Relaxed structures from a DFT study of the ligand transfer F* + SiHCl(CH3)2 → H* + SiFCl(CH3)2, which hands H to a top Zr atom (originally bonded to 5 F and 3 O) on fluorinated monoclinic ZrO2(-111), with 18.0 F per nm²

They can include metastable forms and reference structures, such as a clean host or a free molecule. Learned potentials proposed many of the starting structures, and made any amorphous part.

A slab (C2ClF48H7O48SiZr36), relaxed in r2SCAN+rVV10 with the first 48 atoms held:
143
Lattice="11.9703 0 0 -4.9808 11.1149 0 0 0 27.5" pbc="T T F"
F 9.416 1.998 6.005
F 3.769 5.708 6.004
F -1.879 9.416 6
F 6.556 1.361 6.582
F 0.907 5.067 6.582
F 7.224 8.771 6.582
F 2.499 2.951 6.812
F 8.819 6.657 6.812
F 3.168 10.36 6.813
F -0.054 2.424 6.918
F 6.268 6.127 6.92
F 0.618 9.832 6.919
F 1.662 0.015 7.116
F 7.983 3.722 7.116
F 2.332 7.427 7.116
F 10.669 0.321 7.457
F 5.018 4.027 7.456
F -0.633 7.733 7.457
Zr 9.733 2.516 7.792
Zr 4.082 6.221 7.793
Zr -1.568 9.925 7.79
O 4.276 0.652 7.855
O -1.375 4.358 7.854
O 4.945 8.062 7.856
Zr 6.382 0.217 8.083
Zr 0.73 3.923 8.081
Zr 7.05 7.628 8.082
Zr 3.832 2.529 8.253
Zr -1.818 6.235 8.253
Zr 4.502 9.94 8.254
F 8.421 0.907 8.529
F 2.77 4.612 8.528
F -2.88 8.319 8.529
Zr 0.496 0.382 8.725
Zr 6.815 4.087 8.724
Zr 1.165 7.793 8.724
F 1.828 2.098 8.913
F 8.149 5.802 8.914
F 2.499 9.507 8.915
O 5.924 2.207 8.965
O 0.273 5.912 8.964
O 6.593 9.617 8.966
O -0.662 2.122 9.224
O 5.658 5.827 9.225
O 0.008 9.533 9.225
O 8.57 3.279 9.473
O 2.92 6.984 9.473
O -2.73 10.69 9.473
O 3.851 2.962 10.202
O -1.797 6.675 10.195
O 4.521 10.373 10.207
O 6.665 0.248 10.533
O 1.008 3.948 10.517
O 7.323 7.652 10.514
O 0.222 0.289 10.842
O 6.548 3.99 10.841
O 0.893 7.7 10.841
Zr 5.543 2.029 11.145
Zr -0.089 5.725 11.124
Zr 6.227 9.432 11.141
O 4.248 0.463 11.303
Zr -0.28 2.366 11.335
O -1.404 4.169 11.294
Zr 6.034 6.066 11.329
O 4.924 7.87 11.319
Zr 0.392 9.781 11.345
Zr 8.615 3.544 11.528
O 4.065 5.443 11.542
Zr 2.954 7.244 11.541
Zr -2.693 10.95 11.546
O 9.718 1.735 11.568
O -1.569 9.148 11.577
Zr -2.875 7.587 11.743
Zr 8.435 0.159 11.764
Zr 2.786 3.88 11.764
O 1.782 1.907 12.029
O 8.096 5.613 12.03
O 2.45 9.314 12.042
O 7.322 1.958 12.399
O 1.666 5.663 12.377
O -3.973 9.367 12.365
O 4.497 2.952 12.699
O -1.183 6.625 12.674
O 5.143 10.323 12.715
O -0.243 2.667 13.39
O 6.042 6.268 13.401
O 0.451 10.104 13.41
O 3.315 7.466 13.642
O 2.655 0.086 13.663
O 8.956 3.778 13.651
F 0.175 0.12 13.944
O 2.39 3.7 13.91
O -3.254 7.389 13.893
F 0.815 7.539 13.948
O 3.089 11.082 13.939
Zr 1.501 1.827 14.13
Zr 7.812 5.524 14.137
F 6.49 3.77 14.161
Zr 2.18 9.214 14.154
F -0.111 5 14.356
F 6.262 8.648 14.351
F 5.547 1.375 14.468
Zr -1.18 7.07 14.62
Zr 7.685 1.973 14.659
Zr 4.438 3.388 14.709
Zr 5.207 10.764 14.686
Zr 1.932 5.715 14.769
Zr -3.666 9.383 14.79
O 9.751 1.556 14.897
O -1.553 8.967 14.944
O 4.005 5.298 15.018
Zr -1.406 3.41 15.103
Zr 4.902 7.099 15.095
Zr -0.729 10.827 15.116
F 3.24 1.854 15.438
F -2.361 5.555 15.422
F 4.012 9.207 15.366
F 0.322 2.169 15.749
F 6.684 5.964 15.76
F 1.03 9.62 15.766
F 2.655 7.249 15.935
F 8.426 3.406 15.968
F 6.668 10.282 16.02
F -2.832 10.823 16.001
F 0.148 6.669 16.065
F 7.32 1 16.261
F 5.443 3.167 16.338
F 1.754 4.561 16.272
F 8.227 8.197 16.28
H 4.56 11.086 16.832
F 4.575 0.184 16.917
F -1.089 3.875 16.907
F 5.146 7.563 16.915
H 3.054 8.89 18.133
H 1.925 10.269 18.116
Si 4.246 11.034 18.317
H 8.096 2.097 18.434
C 2.838 9.87 18.563
H 9.844 2.28 18.684
C 8.977 1.653 18.9
Cl 5.961 10.264 19.141
H 2.668 9.735 19.634
H 8.83 1.645 19.983

A slab (C2ClF48H7O48SiZr36), relaxed in r2SCAN+rVV10 with the first 48 atoms held:
143
Lattice="11.9703 0 0 -4.9808 11.1149 0 0 0 27.5" pbc="T T F"
F 9.416 1.998 6.005
F 3.769 5.708 6.004
F -1.879 9.416 6
F 6.556 1.361 6.582
F 0.907 5.067 6.582
F 7.224 8.771 6.582
F 2.499 2.951 6.812
F 8.819 6.657 6.812
F 3.168 10.36 6.813
F -0.054 2.424 6.918
F 6.268 6.127 6.92
F 0.618 9.832 6.919
F 1.662 0.015 7.116
F 7.983 3.722 7.116
F 2.332 7.427 7.116
F 10.669 0.321 7.457
F 5.018 4.027 7.456
F -0.633 7.733 7.457
Zr 9.733 2.516 7.792
Zr 4.082 6.221 7.793
Zr -1.568 9.925 7.79
O 4.276 0.652 7.855
O -1.375 4.358 7.854
O 4.945 8.062 7.856
Zr 6.382 0.217 8.083
Zr 0.73 3.923 8.081
Zr 7.05 7.628 8.082
Zr 3.832 2.529 8.253
Zr -1.818 6.235 8.253
Zr 4.502 9.94 8.254
F 8.421 0.907 8.529
F 2.77 4.612 8.528
F -2.88 8.319 8.529
Zr 0.496 0.382 8.725
Zr 6.815 4.087 8.724
Zr 1.165 7.793 8.724
F 1.828 2.098 8.913
F 8.149 5.802 8.914
F 2.499 9.507 8.915
O 5.924 2.207 8.965
O 0.273 5.912 8.964
O 6.593 9.617 8.966
O -0.662 2.122 9.224
O 5.658 5.827 9.225
O 0.008 9.533 9.225
O 8.57 3.279 9.473
O 2.92 6.984 9.473
O -2.73 10.69 9.473
O 3.852 2.969 10.195
O -1.799 6.671 10.208
O 4.523 10.372 10.198
O 6.655 0.24 10.507
O 1.002 3.953 10.516
O 7.334 7.652 10.528
O 0.226 0.285 10.84
O 6.544 3.996 10.839
O 0.892 7.699 10.841
Zr 5.557 2.019 11.122
Zr -0.1 5.73 11.142
Zr 6.227 9.429 11.13
O 4.249 0.462 11.296
Zr -0.285 2.364 11.332
O -1.4 4.166 11.319
Zr 6.041 6.07 11.342
O 4.921 7.873 11.308
Zr 0.387 9.773 11.333
Zr 8.604 3.537 11.542
Zr 2.958 7.246 11.543
Zr -2.69 10.953 11.536
O 9.72 1.735 11.556
O 4.075 5.443 11.57
O -1.577 9.147 11.57
Zr 8.422 0.179 11.744
Zr 2.772 3.884 11.744
Zr -2.868 7.579 11.774
O 1.774 1.912 12.026
O 8.106 5.606 12.043
O 2.451 9.318 12.03
O 7.314 1.955 12.361
O 1.675 5.666 12.371
O -3.973 9.366 12.387
O 4.474 2.926 12.676
O -1.182 6.628 12.719
O 5.149 10.35 12.676
O -0.263 2.607 13.404
O 6.082 6.349 13.404
O 0.43 10.066 13.396
O 2.668 0.104 13.646
O 8.963 3.744 13.655
O 3.326 7.494 13.665
O 2.405 3.689 13.894
O -3.251 7.386 13.937
F 0.841 7.536 13.947
O 3.073 11.114 13.897
F 0.181 0.098 13.977
F 6.488 3.811 13.961
Zr 1.51 1.825 14.14
Zr 7.832 5.514 14.148
Zr 2.183 9.24 14.136
F 5.555 1.29 14.358
F -0.062 4.964 14.357
F 6.209 8.717 14.362
Zr 4.491 3.363 14.622
Zr 5.155 10.784 14.631
Zr -1.13 7.075 14.689
Zr -3.695 9.393 14.74
Zr 7.603 1.991 14.784
Zr 1.976 5.685 14.781
O -1.594 8.976 14.923
O 9.699 1.549 15.032
O 4.083 5.251 14.972
Zr -1.407 3.385 15.091
Zr 4.921 7.101 15.113
Zr -0.743 10.813 15.078
F 3.304 1.865 15.434
F -2.312 5.502 15.358
F 3.955 9.293 15.431
F 0.997 9.564 15.75
F 0.354 2.193 15.758
F 6.666 5.887 15.757
F 8.382 3.469 15.976
F 0.347 6.601 16.025
F 2.817 7.136 15.996
F -2.909 10.857 15.956
F 5.829 2.951 16.066
F 6.45 10.418 16.094
F 7.416 0.825 16.277
F 1.869 4.505 16.278
F 8.01 8.306 16.273
H -1.759 7.363 16.828
F 4.53 0.129 16.901
F -1.069 3.906 16.884
F 5.259 7.626 16.895
Si -1.885 7.249 18.331
H -0.086 5.589 18.541
Cl 8.544 5.922 18.582
H -3.293 9.251 18.557
H -1.57 9.66 18.655
H 0.521 7.237 18.784
C -2.329 8.93 18.95
C -0.308 6.557 18.992
H -2.384 8.92 20.041
H -0.386 6.429 20.074

A slab (F47HO48Zr36), relaxed in r2SCAN+rVV10 with the first 48 atoms held:
132
Lattice="11.9703 0 0 -4.9808 11.1149 0 0 0 27.5" pbc="T T F"
F 9.416 1.998 6.005
F 3.769 5.708 6.004
F -1.879 9.416 6
F 6.556 1.361 6.582
F 0.907 5.067 6.582
F 7.224 8.771 6.582
F 2.499 2.951 6.812
F 8.819 6.657 6.812
F 3.168 10.36 6.813
F -0.054 2.424 6.918
F 6.268 6.127 6.92
F 0.618 9.832 6.919
F 1.662 0.015 7.116
F 7.983 3.722 7.116
F 2.332 7.427 7.116
F 10.669 0.321 7.457
F 5.018 4.027 7.456
F -0.633 7.733 7.457
Zr 9.733 2.516 7.792
Zr 4.082 6.221 7.793
Zr -1.568 9.925 7.79
O 4.276 0.652 7.855
O -1.375 4.358 7.854
O 4.945 8.062 7.856
Zr 6.382 0.217 8.083
Zr 0.73 3.923 8.081
Zr 7.05 7.628 8.082
Zr 3.832 2.529 8.253
Zr -1.818 6.235 8.253
Zr 4.502 9.94 8.254
F 8.421 0.907 8.529
F 2.77 4.612 8.528
F -2.88 8.319 8.529
Zr 0.496 0.382 8.725
Zr 6.815 4.087 8.724
Zr 1.165 7.793 8.724
F 1.828 2.098 8.913
F 8.149 5.802 8.914
F 2.499 9.507 8.915
O 5.924 2.207 8.965
O 0.273 5.912 8.964
O 6.593 9.617 8.966
O -0.662 2.122 9.224
O 5.658 5.827 9.225
O 0.008 9.533 9.225
O 8.57 3.279 9.473
O 2.92 6.984 9.473
O -2.73 10.69 9.473
O 3.851 2.964 10.2
O -1.799 6.67 10.2
O 4.522 10.377 10.2
O 6.657 0.24 10.513
O 1.005 3.944 10.514
O 7.326 7.654 10.512
O 0.225 0.289 10.841
O 6.543 3.994 10.839
O 0.893 7.698 10.84
Zr 5.558 2.019 11.127
Zr -0.093 5.724 11.128
Zr 6.227 9.43 11.126
O 4.254 0.46 11.313
Zr -0.28 2.361 11.334
O -1.399 4.166 11.32
Zr 6.035 6.068 11.334
O 4.921 7.871 11.31
Zr 0.386 9.771 11.337
Zr 8.603 3.54 11.543
Zr 2.956 7.243 11.544
Zr -2.693 10.952 11.546
O 9.723 1.738 11.57
O 4.07 5.439 11.564
O -1.58 9.146 11.563
Zr 8.419 0.179 11.753
Zr 2.77 3.879 11.754
Zr -2.88 7.589 11.751
O 1.788 1.904 12.039
O 8.096 5.619 12.03
O 2.448 9.316 12.036
O 7.318 1.958 12.365
O 1.67 5.661 12.368
O -3.981 9.368 12.373
O 4.479 2.933 12.687
O -1.174 6.64 12.686
O 5.145 10.341 12.683
O -0.23 2.622 13.396
O 6.059 6.321 13.406
O 0.412 10.023 13.407
O 2.669 0.081 13.661
O 8.95 3.794 13.657
O 3.335 7.489 13.659
O 2.404 3.691 13.911
O -3.249 7.397 13.908
O 3.064 11.099 13.907
F 0.178 0.103 13.975
F 6.495 3.803 13.985
F 0.849 7.503 13.978
Zr 7.822 5.532 14.141
Zr 2.178 9.224 14.146
Zr 1.513 1.815 14.16
F 5.56 1.273 14.363
F -0.089 4.985 14.353
F 6.223 8.682 14.356
Zr 4.498 3.362 14.632
Zr -1.157 7.066 14.634
Zr 5.16 10.767 14.626
Zr 7.599 1.973 14.817
Zr 1.947 5.674 14.803
Zr -3.707 9.384 14.802
O 9.707 1.534 14.995
Zr -1.421 3.381 15.046
O 4.054 5.243 15.021
O -1.602 8.948 15.027
Zr 4.903 7.088 15.105
Zr -0.743 10.79 15.1
F 3.305 1.874 15.436
F -2.343 5.558 15.426
F 3.967 9.277 15.431
F 0.335 2.211 15.766
F 6.665 5.885 15.761
F 1.016 9.592 15.761
F 8.436 3.427 16.004
F 2.743 7.162 15.975
F -2.918 10.881 15.969
F 5.846 2.935 16.073
F 0.179 6.647 16.074
F 6.504 10.343 16.066
F 7.445 0.812 16.306
F 1.787 4.531 16.305
F 8.094 8.228 16.296
H -1.054 3.934 16.749
F 4.561 0.195 16.885
F 5.23 7.602 16.891

A slab (C2ClF48H7O48SiZr36), relaxed in r2SCAN+rVV10 with the first 48 atoms held:
143
Lattice="11.9703 0 0 -4.9808 11.1149 0 0 0 27.5" pbc="T T F"
F 9.416 1.998 6.005
F 3.769 5.708 6.004
F -1.879 9.416 6
F 6.556 1.361 6.582
F 0.907 5.067 6.582
F 7.224 8.771 6.582
F 2.499 2.951 6.812
F 8.819 6.657 6.812
F 3.168 10.36 6.813
F -0.054 2.424 6.918
F 6.268 6.127 6.92
F 0.618 9.832 6.919
F 1.662 0.015 7.116
F 7.983 3.722 7.116
F 2.332 7.427 7.116
F 10.669 0.321 7.457
F 5.018 4.027 7.456
F -0.633 7.733 7.457
Zr 9.733 2.516 7.792
Zr 4.082 6.221 7.793
Zr -1.568 9.925 7.79
O 4.276 0.652 7.855
O -1.375 4.358 7.854
O 4.945 8.062 7.856
Zr 6.382 0.217 8.083
Zr 0.73 3.923 8.081
Zr 7.05 7.628 8.082
Zr 3.832 2.529 8.253
Zr -1.818 6.235 8.253
Zr 4.502 9.94 8.254
F 8.421 0.907 8.529
F 2.77 4.612 8.528
F -2.88 8.319 8.529
Zr 0.496 0.382 8.725
Zr 6.815 4.087 8.724
Zr 1.165 7.793 8.724
F 1.828 2.098 8.913
F 8.149 5.802 8.914
F 2.499 9.507 8.915
O 5.924 2.207 8.965
O 0.273 5.912 8.964
O 6.593 9.617 8.966
O -0.662 2.122 9.224
O 5.658 5.827 9.225
O 0.008 9.533 9.225
O 8.57 3.279 9.473
O 2.92 6.984 9.473
O -2.73 10.69 9.473
O 3.852 2.962 10.198
O -1.798 6.675 10.195
O 4.522 10.374 10.209
O 6.665 0.245 10.531
O 1.006 3.946 10.51
O 7.322 7.655 10.517
O 0.222 0.289 10.842
O 6.547 3.99 10.841
O 0.894 7.701 10.839
Zr 5.551 2.024 11.136
Zr -0.091 5.725 11.122
Zr 6.223 9.434 11.144
O 4.25 0.463 11.305
Zr -0.282 2.364 11.333
O -1.403 4.168 11.294
Zr 6.035 6.068 11.332
O 4.922 7.871 11.32
Zr 0.39 9.778 11.341
Zr 8.612 3.545 11.533
Zr 2.954 7.241 11.541
Zr -2.693 10.951 11.545
O 9.722 1.736 11.57
O 4.068 5.441 11.551
O -1.573 9.148 11.572
Zr -2.878 7.589 11.745
Zr 8.435 0.166 11.771
Zr 2.777 3.882 11.752
O 1.781 1.909 12.029
O 8.095 5.614 12.029
O 2.454 9.311 12.041
O 7.327 1.957 12.393
O 1.664 5.662 12.366
O -3.974 9.37 12.37
O 4.484 2.942 12.686
O -1.178 6.629 12.675
O 5.141 10.329 12.72
O -0.242 2.661 13.393
O 6.053 6.296 13.403
O 0.439 10.073 13.405
O 8.975 3.793 13.648
O 3.312 7.453 13.65
O 2.659 0.089 13.663
F 0.174 0.126 13.946
O 2.397 3.704 13.902
O -3.248 7.391 13.893
O 3.076 11.09 13.937
F 6.496 3.79 14.035
F 0.828 7.526 13.956
Zr 1.509 1.831 14.134
Zr 7.822 5.527 14.141
Zr 2.182 9.217 14.144
F 5.547 1.332 14.402
F -0.102 4.999 14.357
F 6.258 8.659 14.356
Zr -1.169 7.07 14.62
Zr 7.639 1.981 14.702
Zr 4.468 3.381 14.661
Zr 5.2 10.775 14.692
Zr 1.944 5.705 14.777
Zr -3.672 9.387 14.79
O 9.722 1.564 14.915
O 4.03 5.273 15.029
O -1.56 8.961 14.96
Zr -1.409 3.407 15.086
Zr 4.908 7.094 15.093
Zr -0.73 10.816 15.11
F 3.271 1.873 15.434
F -2.353 5.563 15.427
F 4.006 9.208 15.361
F 0.325 2.165 15.747
F 6.675 5.926 15.76
F 1.03 9.606 15.761
F 8.39 3.436 15.956
F 2.697 7.208 15.961
F 6.669 10.298 16.021
F -2.828 10.834 15.996
F 0.165 6.663 16.066
F 5.66 3.067 16.181
F 7.337 0.94 16.269
F 1.76 4.547 16.275
F 8.205 8.198 16.277
H 4.575 11.068 16.843
F 4.593 0.199 16.903
F -1.113 3.854 16.901
F 5.192 7.592 16.899
H 3.087 8.86 18.134
H 1.953 10.233 18.136
Si 4.271 11.006 18.327
H 8.074 2.039 18.502
H 9.827 2.27 18.638
C 2.869 9.834 18.575
C 8.994 1.622 18.915
Cl 5.992 10.244 19.143
H 2.705 9.687 19.645
H 8.92 1.623 20.004

A slab (C2ClF48H7O48SiZr36), relaxed in r2SCAN+rVV10 with the first 48 atoms held:
143
Lattice="11.9703 0 0 -4.9808 11.1149 0 0 0 27.5" pbc="T T F"
F 9.416 1.998 6.005
F 3.769 5.708 6.004
F -1.879 9.416 6
F 6.556 1.361 6.582
F 0.907 5.067 6.582
F 7.224 8.771 6.582
F 2.499 2.951 6.812
F 8.819 6.657 6.812
F 3.168 10.36 6.813
F -0.054 2.424 6.918
F 6.268 6.127 6.92
F 0.618 9.832 6.919
F 1.662 0.015 7.116
F 7.983 3.722 7.116
F 2.332 7.427 7.116
F 10.669 0.321 7.457
F 5.018 4.027 7.456
F -0.633 7.733 7.457
Zr 9.733 2.516 7.792
Zr 4.082 6.221 7.793
Zr -1.568 9.925 7.79
O 4.276 0.652 7.855
O -1.375 4.358 7.854
O 4.945 8.062 7.856
Zr 6.382 0.217 8.083
Zr 0.73 3.923 8.081
Zr 7.05 7.628 8.082
Zr 3.832 2.529 8.253
Zr -1.818 6.235 8.253
Zr 4.502 9.94 8.254
F 8.421 0.907 8.529
F 2.77 4.612 8.528
F -2.88 8.319 8.529
Zr 0.496 0.382 8.725
Zr 6.815 4.087 8.724
Zr 1.165 7.793 8.724
F 1.828 2.098 8.913
F 8.149 5.802 8.914
F 2.499 9.507 8.915
O 5.924 2.207 8.965
O 0.273 5.912 8.964
O 6.593 9.617 8.966
O -0.662 2.122 9.224
O 5.658 5.827 9.225
O 0.008 9.533 9.225
O 8.57 3.279 9.473
O 2.92 6.984 9.473
O -2.73 10.69 9.473
O 3.853 2.96 10.197
O -1.798 6.675 10.194
O 4.521 10.376 10.209
O 6.664 0.243 10.528
O 1.006 3.943 10.505
O 7.32 7.659 10.515
O 0.223 0.289 10.842
O 6.545 3.99 10.84
O 0.893 7.7 10.838
Zr 5.561 2.019 11.129
Zr -0.094 5.723 11.121
Zr 6.218 9.436 11.143
O 4.252 0.464 11.311
Zr -0.283 2.363 11.335
O -1.401 4.166 11.292
Zr 6.035 6.069 11.332
O 4.919 7.871 11.321
Zr 0.389 9.775 11.339
Zr 8.61 3.544 11.541
Zr 2.953 7.238 11.54
Zr -2.693 10.952 11.543
O 9.724 1.737 11.57
O 4.069 5.438 11.554
O -1.576 9.149 11.566
Zr 2.77 3.882 11.743
Zr -2.88 7.589 11.742
Zr 8.433 0.174 11.777
O 1.781 1.909 12.033
O 8.092 5.619 12.023
O 2.456 9.309 12.04
O 7.328 1.957 12.388
O 1.664 5.657 12.358
O -3.976 9.372 12.37
O 4.48 2.942 12.677
O -1.177 6.631 12.674
O 5.136 10.333 12.72
O -0.24 2.657 13.399
O 6.056 6.312 13.403
O 0.426 10.044 13.403
O 8.999 3.823 13.642
O 2.655 0.082 13.666
O 3.31 7.439 13.657
F 0.171 0.127 13.943
O 2.406 3.702 13.899
O -3.245 7.396 13.888
O 3.066 11.09 13.937
F 6.506 3.805 13.972
F 0.839 7.512 13.958
Zr 1.51 1.831 14.141
Zr 7.832 5.531 14.14
Zr 2.181 9.217 14.135
F 5.537 1.294 14.35
F -0.095 4.997 14.355
F 6.255 8.667 14.356
Zr 4.491 3.37 14.625
Zr -1.158 7.064 14.62
Zr 5.19 10.78 14.69
Zr 7.596 1.976 14.771
Zr 1.952 5.692 14.786
Zr -3.674 9.389 14.775
O 9.699 1.562 14.94
O 4.055 5.248 15.033
O -1.565 8.952 14.973
Zr -1.413 3.401 15.087
Zr 4.913 7.086 15.087
Zr -0.733 10.802 15.108
F 4.002 9.2 15.35
F 3.293 1.881 15.431
F -2.357 5.585 15.436
F 0.323 2.146 15.753
F 6.671 5.903 15.758
F 1.029 9.589 15.759
F 8.402 3.454 15.954
F 2.739 7.166 15.987
F 6.674 10.305 16.019
F -2.83 10.839 15.994
F 5.813 2.972 16.073
F 0.188 6.657 16.062
F 7.34 0.859 16.28
F 1.779 4.529 16.28
F 8.187 8.208 16.272
H 4.566 11.01 16.819
F 4.589 0.197 16.898
F -1.064 3.916 16.87
F 5.236 7.627 16.886
H 3.125 8.822 18.241
H 2.069 10.255 18.223
Si 4.45 10.87 18.32
H 6.251 9.238 18.6
C 2.971 9.822 18.657
H 6.878 10.892 18.692
Cl 9.148 1.704 18.902
C 6.052 10.241 18.98
H 2.824 9.721 19.734
H 6.009 10.201 20.07
